the gas-phase oxidative addition Ru(tmm)(CO)2 + HI → RuH(tmm)I(CO)2 (tmm: trimethylenemethane) was studied in ωB97M-V//ωB97X-D3(BJ), where its Eckart tunneling factor at the highest transition state (100 °C, singlet path) equals 1, its Eckart tunneling factor at the highest transition state (200 °C, singlet path) equals 1, its Eckart tunneling factor at the highest transition state (300 °C, singlet path) equals 1 and its Eckart tunneling factor at the highest transition state (400 °C, singlet path) equals 1.
A Br-on-N substitution (BrN) in α-gallium(III) nitride (defects of charge +2, no scattering by free electrons or holes, mean over crystal directions) was studied in HSE06 (partly with r²SCAN force constants) + T-matrix and Boltzmann transport (remark: the same calculation in r2SCAN missed its lab check on dopants that give free carriers; the defect's scattering is probably a little low), where its lattice thermal conductivity at 300 K (1e17 defects/cm³) equals 238 W/(m K), its lattice thermal conductivity at 300 K (1e18 defects/cm³) equals 231 W/(m K), its lattice thermal conductivity at 300 K (1e19 defects/cm³) equals 191 W/(m K), its lattice thermal conductivity at 300 K (1e20 defects/cm³) equals 100 W/(m K) and its lattice thermal conductivity at 300 K (1e21 defects/cm³) equals 39.4 W/(m K).
Y-substituted wurtzite AlN (16.7% cation-site substitution) (film orientation (0001), -3% biaxial strain, single quasi-random Al40Y8N48 supercell, mono-domain) was studied in GGA-PBEsol (remark: not checked against measurements), where its piezoelectric constant e33 equals 1.21 C/m², its piezoelectric constant e31 equals -0.85 C/m², its piezoelectric constant e15 equals -0.67 C/m² and its piezoelectric constant e31,f of a clamped film equals -1.31 C/m².
A C atom (bonded to H and 2 C, and to Ru of the surface; one of 4 alike) of intact adsorbed benzotriazole on clean Ru(0001) (coverage 0.99 × 10¹⁴ cm⁻²) was studied in r²SCAN ΔSCF on r²SCAN+rVV10 geometries (remark: not checked against measurements), where its core-level C 1s binding-energy shift (relative to C bonded to H and 2 C in gaseous benzotriazole, 1.38 and 1.39 Å from its heavy neighbours, after adding the adsorbate-free surface's work function) equals -1.45 eV, its initial-state part of the C 1s shift (relative to C bonded to H and 2 C in gaseous benzotriazole, 1.38 and 1.39 Å from its heavy neighbours, after adding the adsorbate-free surface's work function) equals 1.23 eV and its final-state (screening) part of the C 1s shift (relative to C bonded to H and 2 C in gaseous benzotriazole, 1.38 and 1.39 Å from its heavy neighbours, after adding the adsorbate-free surface's work function) equals -2.68 eV.
the gas-phase oxidative addition MoCp2 + Si2H6 → Mo(SiH3)2Cp2 was studied in PW6B95-D3(BJ)//ωB97X-D3(BJ) (remark: the same calculation in ωB97M-V missed its lab check on transition metals' reaction enthalpies), where its reaction enthalpy at 298 K equals -191.1 kJ/mol.
The reaction [C2F3O2]* + Hf(NMe2)4 → NMe2* + [C2F3O2]Hf(NMe2)3 (Hf(NMe2)4 = tetrakis(dimethylamido)hafnium) at a full inhibitor layer of CF3COOH (bound by CF3COOH + OH* → C2O2F3* + H2O; 3.4 per nm²) on amorphous SiO2 with 4.1 OH per nm² (1.45 nm² cell, gas at 10 Pa) was studied in transition-state theory on HSE06-D3(BJ)//r²SCAN+rVV10 (remark: not checked against measurements; a higher saddle may lie on the way; from a constrained structure, not a true saddle; one patch of a glass that a learned potential made; the slab has a lower form; with estimated vibrations), where its Arrhenius activation energy of the reaction from the adsorbed state (250 °C) equals 0.12 eV, its log10 of the rate constant of the reaction from the adsorbed state in s⁻¹ (250 °C) equals 11.9 and its log10 of the reaction probability per collision (250 °C) equals -8.0.
Within ωB97M-V//ωB97X-D3(BJ), the gas-phase dissociation HfH2⁻ → HfH + H⁻ (remark: not checked against measurements) is found to have a dissociation energy at 0 K of 2.66 eV.
Within HSE06 (partly with r²SCAN force constants) + T-matrix and Boltzmann transport, an Au-on-Al substitution (AuAl) in alpha-aluminium oxide (R-3c, No. 167) (defect charge -2, Au in a relaxed off-site position, scattering by free carriers excluded, 1e20 defects per cm³, mean over crystal directions) (remark: the same calculation in r2SCAN missed its lab check on dopants that give free carriers; the defect's scattering is probably a little low) is found to have a lattice thermal conductivity at 300 K (free paths limited by boundaries to 20 nm) of 10.1 W/(m K), a lattice thermal conductivity at 300 K (free paths limited by boundaries to 100 nm) of 15.1 W/(m K) and a lattice thermal conductivity at 300 K (free paths limited by boundaries to 1000 nm) of 20.0 W/(m K).
An In atom (neighbours O at 2.04, 2.05, 2.23, 2.28, 2.40 and 2.48 Å; nearest metal Ga at 3.27 Å; 5.2 Å from the defect) at an O vacancy (charge +1; the missing O was bonded to 1 In and 2 Ga; nearest metals In at 2.0 Å, Ga at 2.0 Å, Ga at 3.1 Å, Ga at 3.1 Å and Ga at 3.5 Å) in amorphous In-Ga oxide (In:Ga = 1:5) was studied in HSE06 on r²SCAN geometries (remark: a learned potential made the glass; this form is never the stable one in HSE06), where its net s spin on the atom (in its PAW sphere) equals 0.003 electrons, its net p spin on the atom (in its PAW sphere) equals 0.001 electrons and its net d spin on the atom (in its PAW sphere) equals 0.001 electrons.
The band of the torsion of OH bonded to Si (mixed with the motion of the slab's own bonds; 7 modes per cell) on 4H-SiC(0001) surface with each topmost Si atom terminated by one OH group (1.0 nm² surface cell) was studied in GGA-PBEsol (remark: not checked against measurements; an idealized termination; less sure, as it couples to atoms that were held; rough, from few k-points), where its infrared intensity (per cell, summed over both in-plane directions) equals 1500 km/mol.
the reaction NiCp2* → Ni(cyclo[CCHCHCHCH])(Cp)* + H* on Ni/Si-terminated NiSi(111) precovered with 1.9 (Cp) per nm² (supercell area of 1.54 nm²) was studied in harmonic transition-state theory on optB88-vdW//rev-vdW-DF2 (remark: the same calculation in rev-vdW-DF2 missed its lab check on clean surfaces' barriers; may be too fast, as any rise to the separated fragments isn't counted), where its log10 of the forward rate constant in s⁻¹ (200 °C) equals 4.2, its log10 of the forward rate constant in s⁻¹ (300 °C) equals 5.9 and its log10 of the forward rate constant in s⁻¹ (400 °C) equals 7.1.
the gas-phase reaction Cd(OtBu)2 → Cd(OH)(OtBu) + Me2C=CH2 was studied in ωB97M(2)//PBE0-D3(BJ) (remark: not checked against measurements), where its activation enthalpy at 298 K (one step) equals 249.1 kJ/mol.
Within RPBE on r²SCAN+rVV10 geometries, a wurtzite Al0.67Sc0.33N(0001) film sandwiched between two Pt(111) electrodes under short-circuit boundary conditions (8 cation planes thick, ordered alloy with zigzag chains of the rarer cation, fcc Pt strained to fit the film, abrupt single-domain model, with 1/3 N added for each outermost cation at its top interface, polarized away from the top interface) (remark: not checked against measurements) is found to have a shift of the top interface's electron barrier from the stoichiometric interface's of 0.36 eV.
Within r²SCAN+rVV10, polar orthorhombic HfO2 (space group 29) with a cation-site Ce fraction of 37.5% (zero external stress, one Hf20Ce12O64 SQS supercell, one domain, index 1 for the long axis and 3 for the polar axis, pointing along P relative to fluorite) (remark: not checked against measurements; the polar phase is strongly distorted; functionals disagree widely) is found to have a piezoelectric constant e33 of 0.87 C/m².
Within r²SCAN+rVV10//rev-vdW-DF2, the reaction MoO2(acac)2(g) + 15/16 (CH3)3CNH2(g) → Mo(s) + 19/8 CH3CCC(CH3)O(g) + 15/16 CH3CN(g) + 29/8 H2O(g) (acac: acetylacetonate) (remark: this method missed its lab check, putting depositions too far uphill) is found to have an electronic reaction energy of 8.79 eV, a reaction free energy with each gas at 1 bar (200 °C) of 4.10 eV, a reaction free energy with each gas at 1 bar (300 °C) of 3.20 eV and a reaction free energy with each gas at 1 bar (400 °C) of 2.31 eV.
the gas-phase reaction AlH2(MeCp) → AlH + cyclo[C(CH3)CHCH2CHCH] was studied in transition-state theory on CCSD(T)//PBE0-D3(BJ) with Lindemann falloff (remark: the same calculation in ωB97M-V missed its lab check on main-group rates; a bond opens before this saddle, over an unknown barrier), where its log10 of an upper bound on the rate constant in s⁻¹ (300 °C, in 100 Pa of N2) equals -6.4.
The reaction MoOF4 → MoOF3* + F* at a full inhibitor layer of acetylacetone (enol) (bound by Hacac → C5H7O2* + ½ H2; 3.4 per nm²) on clean (100)-oriented TiN surface (1.78 nm² supercell, gas pressure 10 Pa) was studied in transition-state theory on rev-vdW-DF2//r²SCAN+rVV10 (remark: not checked against measurements; each molecule is taken to wait as the bound ion; its electronic state is in doubt; the adsorbed precursor is ionized, so this holds only at about one per cell; with estimated vibrations), where its Arrhenius activation energy of the reaction from the adsorbed state (400 °C) equals 1.76 eV, its log10 of the rate constant of the reaction from the adsorbed state in s⁻¹ (400 °C) equals -2.4 and its log10 of the forward rate per site in s⁻¹, ignoring the reverse reaction (400 °C) equals -4.5.
Within ωB97X-D3(BJ), gaseous FeO⁻ (quartet, anion of: iron monoxide) is found to have a Fe-O distance of 1.642 Å.
Within r²SCAN, B on Si's site next to C on Si's site in beta-Si3N4 (P63/m) (in its lowest form at each charge) (remark: the supercell may bias an open shell's anisotropy; not checked against measurements) is found to have a slope of the formation energy with tensile biaxial strain in the (001) plane (charge +1, Fermi level at the valence band top) of 55 meV/%, a slope of the formation energy with tensile strain under uniaxial stress along [100] (charge +1, Fermi level at the valence band top, minimum over orientations) of -26 meV/% and a slope of the formation energy with tensile strain under uniaxial stress along [100] (charge +1, Fermi level at the valence band top, maximum over orientations) of 94 meV/%.
A surface Hf atom (bonded to 6 O, and to O of the adsorbate; 1.8 Å below the adsorbate-free surface's top heavy atom) beside the adsorbed product of the step O-H* + O-Hf(OMe)3* → (O)2Hf(OMe)2* + MeOH (earlier: Hf(OMe)4 monomer binds at O-H and loses OMe as MeOH) on hydroxylated monoclinic HfO2(-111), with 2.3 terminal OH and 2.3 bridging OH per nm² (coverage 0.76 per nm²) was studied in r²SCAN+rVV10 (remark: the product may have lower forms), where its shortest bond length Hf-O equals 2.07 Å, its longest bond length Hf-O equals 2.35 Å and its bond length Hf-O (to the adsorbate) equals 2.17 Å.
Within r²SCAN, Mo at the Σ11 (113)[1-10] symmetric tilt grain boundary of fcc Cu (1 solute atom per 0.85 nm²) (remark: not checked against measurements) is found to have a free-surface segregation energy from a substitutional site in bulk Cu (negative if bound) (solute left where the cleavage finds it) of 0.40 eV.
An unsupported 0.89-nm-thick nanosheet with (111) faces, made of iridium (Ir) (Fm-3m, No. 225) (4-layer slab at 300 K, current in the [10-1] direction) was studied in PBEsol on rescaled r²SCAN geometries (remark: not checked against measurements), where its ballistic conductance per width (Fermi level shifted by -0.2 eV) equals 20.8 G₀/nm, its ballistic conductance per width (Fermi level shifted by -0.1 eV) equals 20.1 G₀/nm, its ballistic conductance per width (Fermi level shifted by +0.1 eV) equals 18.7 G₀/nm and its ballistic conductance per width (Fermi level shifted by +0.2 eV) equals 19.4 G₀/nm.
Within PBE0-D4//rev-vdW-DF2, the sublimation 1/2 Ga2(tBu)4(CH5N2)2(s) → GaC9H23N2(g) (CH5N2 has SMILES CN[NH-]) (molecular crystal in the P21/c structure, primitive cell of 4 formula units) (remark: the same calculation in rev-vdW-DF2 missed its lab check on differences between like compounds) is found to have a static sublimation energy (no vibrations) of 145.5 kJ/mol and a sublimation enthalpy at 298 K (estimated as the static energy minus 2RT) of 140.6 kJ/mol.
CH2CHCHC* → CHCHCHC* + H* on the Si-terminated NbSi2(10-12) surface was studied in RPBE//rev-vdW-DF2, where its activation barrier from the adsorbed reactant equals 0.76 eV.